First-principles data

compound & space group & system & functional & remark & result \\
\hline
Zr2AlIn & I4/mmm & - & BEEF-vdW & - & volume 20.9 Å³ per atom \\
orthorhombic indium gallium aluminum phosphide In2Ga4AlP7 & Imm2 & - & LDA & - & calculated band gap 1.11 eV \\
ScCuRhSi2 & I-4m2 & - & SevenNet-l3i5 (machine-learned potential) & - & formation energy -0.75 eV per atom \\
trigonal AlSiP & P3m1 & -1.5% [0001] uniaxial strain & LDA & - & volume 19.8 Å³ per atom \\
tetragonal manganese cadmium selenide MnCd3Se4 & P-42m & - & HSE06 & - & largest spin moment on one atom 4.560 μB \\
tetragonal W-Pt compound W2Pt & I4/mcm & - & r2SCAN & - & density 19.10 g/cm³; mean distance to the nearest neighbour 2.485 Å; lattice constant a 6.211 Å; lattice constant c 5.072 Å; mean distance from the Pt site to its 10 nearest neighbours 2.678 Å \\
InGaSe2 & Pmn21 & on the lattice of InGaS2 & HSE12s & - & calculated smallest direct gap 2.028 eV \\
monoclinic strontium hafnium lead oxide Sr4HfPbO8 & P2/m & shear strain of +2.25% between the [001] and [010] directions & GW (G₀W₀@PBEsol) & - & calculated band gap 3.12 eV \\
orthorhombic CdPb2SSe2 & Cmc2_1 & - & LDA & - & calculated band gap 0.89 eV \\
InAl2As2P & P3m1 & - & PBEsol0 & - & calculated smallest direct gap 2.353 eV \\
orthorhombic Ti3TaNb2W3Al3 & Imm2 & +2% biaxial strain in (001), no Poisson relaxation & r2SCAN & - & mean distance to the nearest neighbour 2.805 Å; shortest distance from Ta to its first shell of neighbours 2.804 Å; longest distance from Ta to its first shell of neighbours 2.810 Å \\
orthorhombic Ga2BiSbO8 & Cmmm & - & r2SCAN & - & volume 11.2 Å³ per atom \\
rhombohedral ZnAlPS & R3m & - & HSE06+BSE & - & refractive index at 589 nm with excitons 2.829 \\
Ni7Cu & Fm-3m & on the lattice of Ni7Ag & PBEsol+SOC & - & density of states within about 0.2 eV of the Fermi level 1.516 states/eV per atom; largest spin moment on one atom 0.610 μB; largest orbital moment on one atom, in size 0.055 μB \\
orthorhombic SnSi3O8 & Pmmm & - & r2SCAN & - & formation energy -2.48 eV per atom \\
orthorhombic Ba4BiAsO8 & Cmmm & -0.75% [100] uniaxial strain & HSE06 & - & longest distance from Bi to its first shell of neighbours 2.306 Å; mean transverse strain 0.238 % \\
tetragonal Rh-Sn compound RhSn2 & I4/mcm & +2% (001) biaxial strain & HISS & doubtful & energy relative to the unstrained cell 12.60 meV/atom \\
CsCdGaCl6 & P312 & - & PBEsol & - & formation energy -1.38 eV per atom \\
hexagonal rubidium silver selenide RbAgSe & P6_3/mmc & - & HSE06 & - & formation energy -0.80 eV per atom \\
monoclinic Cu2CdSiS2Te2 & C2 & under uniaxial strain of +2% in the [001] direction, other dimensions fixed & DD-r2SCANH & - & calculated smallest direct gap 1.624 eV \\
tetragonal barium silver phosphide BaAg2P2 & I4/mmm & - & PET-OMAD-S (machine-learned potential) & - & bulk modulus 71 GPa \\
NbAs & I41md & -2.4% biaxial strain in the (100) plane & r2SCAN & - & energy relative to the unstrained cell 16.77 meV/atom; mean in-plane stress, positive in tension -6.390 GPa \\
hexagonal zinc molybdenum nitride ZnMoN2 & P6_3/mmc & +1% (0001) biaxial strain & r2SCAN & - & volume 10.0 Å³ per atom \\
triclinic strontium lanthanum ruthenium oxide Sr2LaRuO6 & P-1 & - & LDA & not the ground state & net magnetic moment 0.30 μB per atom \\
monoclinic cesium potassium indium iodide Cs2KIn2I5 & C2/m & - & PBEsol & - & mean electron effective mass 0.74 electron masses \\
Ni2GeO4 & Fd-3m & at 8 GPa & PBEsol & without LO-TO splitting & highest zone-center phonon frequency 713 cm⁻¹ \\
AlO & Immm & - & PBEsol & - & volume 12.5 Å³ per atom \\
Ag2ZnSiO4 & Pc & +3% biaxial strain in the (001) plane, other dimensions held & r2SCAN & - & lowest optical phonon at the zone centre (negative if imaginary) 38.66 cm⁻¹ \\
CuAu2NiIn & P3m1 & - & PBEsol & - & lowest optical phonon at the zone centre (negative if imaginary) 69.14 cm⁻¹ \\
Pb7S2Se2Te3 & R-3m & - & PET-OMat-S (machine-learned potential) & without LO-TO splitting & highest zone-center phonon frequency 199 cm⁻¹ \\
tetragonal W-Ru-Cu compound WRuCu2 & I4/mmm & - & PBEsol & - & resistivity times mean free path, ρλ (mean over directions) 8.893 10⁻¹⁶ Ω m²; resistivity times mean free path, ρλ (in the basal plane) 6.933 10⁻¹⁶ Ω m²; resistivity times mean free path, ρλ (along c) 20.46 10⁻¹⁶ Ω m²; Poisson's ratio (Hill average) 0.362; longitudinal speed of sound in a polycrystal 5.174 km/s; transverse speed of sound in a polycrystal 2.404 km/s \\
rhombohedral potassium silver bismuth phosphide K3Ag3BiP & R3m & - & PBEsol & - & bulk modulus 24 GPa \\